Calculated properties

1. PbTa2O6 (No. 123), uniaxially strained by +2.25% along [001], zero transverse strain: r2SCAN (remark: doubtful: two programs disagree under PBEsol) lowest optical phonon frequency at Γ (imaginary shown as negative) -110.3 cm^-1
2. Co2Al2Si (No. 164): HSE06 enthalpy of formation -0.34 eV/atom
3. Lu3TaO7 (No. 20): PBEsol density ρ 9.782 g/cm3, ⟨d_NN⟩ 2.070 angstrom, a-axis lattice constant 7.414 angstrom, b-axis lattice constant 10.29 angstrom, c-axis lattice parameter 7.281 angstrom, first-shell ⟨d⟩ at the Lu site 2.346 angstrom
4. SiC (No. 44), (010) in-plane biaxial strain of +0.75%: PBE0 calculated E_g 1.91 eV; vs measured: unstrained SiC (α (wurtzite), P63mc): band gap 3.3 eV (indirect)
5. BaGa5 (No. 191): HSE06 volume per atom 22.7 Å^3/atom
6. anatase TiO2, shear strain of +4.5% between the [001] and [100] directions: LDA mean electronic dielectric constant ε_∞ 6.742, zero-frequency electronic refractive index (directional average) 2.596; vs measured: unstrained TiO2 (anatase, I41/amd): electronic permittivity 6.25 (single crystal, from square of refractive index), refractive index 2.52 (powder, pigment)
7. La2SeSPo (No. 8): PBEsol calculated E_g 1.54 eV
8. Cs2IrClBr5 (No. 107): PBEsol D(E) averaged from about 0.2 eV below to about 0.2 eV above E_F 0.808 states/eV per atom, spin polarization ratio near the Fermi energy -63.96 %, polycrystalline shear modulus in the Voigt-Reuss-Hill approximation 5.88 GPa, VRH Young's modulus 15.12 GPa, elastic stiffness constant C11 21.05 GPa, elastic stiffness constant C12 4.80 GPa
9. Y2Sc2InN5 (No. 160): PET-OMat-S (machine-learned potential) volume per atom 13.1 Å^3/atom
10. Nb2AlMo (No. 123): PBEsol Debye temperature from elastic constants 388.9 K
11. VAgAl2 (No. 123): HSE06 enthalpy of formation -0.20 eV/atom
12. In6N5As (No. 157): HSE06 calculated E_g 0.38 eV
13. ordered Cs0.5K0.5MgSb0.25As0.75 (No. 107): ωB97X volume per atom 31.1 Å^3/atom
14. ordered Cd0.25Hg0.5Zn0.25Te (No. 115), (110) in-plane biaxial strain of +2%, no out-of-plane cell relaxation: HSE06 ⟨d_NN⟩ 2.818 angstrom, shortest center-to-vertex distance in the Zn coordination polyhedron 2.734 angstrom, d_max from Zn to its first coordination shell 2.734 angstrom
15. LaPtPb3 (No. 107): r2SCAN density ρ 11.06 g/cm3, ⟨d_NN⟩ 2.851 angstrom, a-axis lattice constant 5.083 angstrom, c-axis lattice parameter 11.11 angstrom, first-shell ⟨d⟩ at the Pb site 3.003 angstrom
16. stannite Cu2CdSnSe4, uniaxially strained by +4.5% along [001], zero transverse strain: PET-MAD-S 1.6 (machine-learned potential) strain energy 11.13 meV atom⁻¹, stress along the uniaxial loading direction (positive for tension) 3.143 GPa
17. RbCdYBr6 (P312): r2SCAN-L enthalpy of formation -1.81 eV/atom
18. B3AlP3Sb (No. 8): LDA (remark: doubtful: the gap is so narrow that the bands may be inverted) average electron effective mass 0.32 m₀
19. In2GaAl2P5 (I-4m2): MACE-MPA-0 (machine-learned potential) elastic stiffness constant C44 50.19 GPa, Poisson's ratio (Voigt–Reuss–Hill average) 0.298, hardness (Vickers, empirical estimate) 5.841 GPa, isotropic aggregate V_P 6.060 km s⁻¹, polycrystalline shear wave velocity 3.248 km s⁻¹, Debye temperature from elastic constants 379.6 K
20. Sr5Mg3Ge4 (No. 215): r2SCAN polycrystalline shear wave velocity 1.824 km s⁻¹, Debye temperature from elastic constants 194.1 K
21. ordered In0.25Ga0.75Te0.75S0.25 (No. 156): HSE06+D3 calculated minimum direct band gap 1.308 eV
22. Nb2AlC (No. 160), lattice parameters set to Nb2GaC values: r2SCAN (remark: without LO-TO splitting) highest optical phonon frequency at Γ 633 cm^-1
23. Sr4PbS5 (I4/mmm), on the lattice of Sr4CaS5: SOGGA11 calculated E_g 1.30 eV
24. V3AuCu (I4mm): MS-B86bl D(E) averaged from about 0.2 eV below to about 0.2 eV above E_F 0.797 states/eV per atom